Q: What does r2SCAN+rVV10 give for HBr on chlorine-treated α-Al2O3(0001) with 5.1/nm² terminal Cl and 5.1/nm² bridging OH (coverage 0.73 per nm², intact)?
A: The substrate deformation energy E_def,sub is 0.29 eV, the adsorbate preparation energy is 0.00 eV, the adsorbate-surface interaction energy relative to the deformed fragments is -0.44 eV, the E_ads,nl (nonlocal dispersion part of the adsorption energy) is -0.20 eV, the change in zero-point vibrational energy on adsorption is 0.04 eV and the highest harmonic wavenumber of the adsorbate is 2427 cm^-1.

Task: estimate the r2SCAN+rVV10 result for SiHCl3 on hydroxylated β-phase Ga2O3(010), 5.8 terminal and 5.8 bridging OH per nm² (coverage 0.73 per nm², intact) (remark: at best metastable, as a reacted form is lower in r2SCAN+rVV10; a bond of the surface opens).
Answer: substrate deformation energy E_def,sub 3.66 eV, adsorbate preparation energy 4.32 eV, adsorbate-surface interaction energy relative to the deformed fragments -9.46 eV, E_ads,nl (nonlocal dispersion part of the adsorption energy) -0.54 eV, change in zero-point vibrational energy on adsorption 0.05 eV and highest harmonic wavenumber of the adsorbate 1852 cm^-1

Task: estimate the r2SCAN+rVV10 result for SiF4 adsorbed on hydroxylated bixbyite In2O3(111), with 3.4 bridging OH per nm² (coverage 0.56 per nm², intact).
Answer: substrate deformation energy E_def,sub 0.73 eV, adsorbate preparation energy 3.44 eV, adsorbate-surface interaction energy relative to the deformed fragments -5.86 eV, E_ads,nl (nonlocal dispersion part of the adsorption energy) -0.30 eV, change in zero-point vibrational energy on adsorption 0.02 eV and highest harmonic wavenumber of the adsorbate 943 cm^-1

Task: estimate the r2SCAN+rVV10 result for WF6 at the mono-H-terminated Ge(110) surface, one H per topmost Ge (coverage 0.74 per nm², intact) (remark: the gap nearly closes, so it's sensitive to the cell and method).
Answer: substrate deformation energy E_def,sub 0.00 eV, adsorbate preparation energy 0.00 eV, adsorbate-surface interaction energy relative to the deformed fragments -0.25 eV and E_ads,nl (nonlocal dispersion part of the adsorption energy) -0.17 eV

Q: What does r2SCAN+rVV10 give for EtOH adsorbed on bare diamond(100), with symmetric dimers (2×1) (coverage 0.99 per nm², intact) (remark: a lower magnetic state wasn't used; at best metastable, as a reacted form is lower in r2SCAN+rVV10)?
A: The substrate deformation energy E_def,sub is 0.01 eV, the adsorbate preparation energy is 0.01 eV, the adsorbate-surface interaction energy relative to the deformed fragments is -0.44 eV and the E_ads,nl (nonlocal dispersion part of the adsorption energy) is -0.25 eV.

Q: What does r2SCAN+rVV10 give for Ru(η5-C5H5)2 adsorbed on clean Cu(110) (coverage 0.93 per nm², intact) (remark: partly dissociated, with a bond stretched by over 18%)?
A: The substrate deformation energy E_def,sub is 0.25 eV, the adsorbate preparation energy is 5.38 eV, the adsorbate-surface interaction energy relative to the deformed fragments is -6.70 eV and the E_ads,nl (nonlocal dispersion part of the adsorption energy) is -1.01 eV.